Simulation summary

DFT-r2SCAN run on La2Cu2Ag [Immm] finished: density of states within about 0.2 eV of the Fermi energy = 0.638 states/eV per atom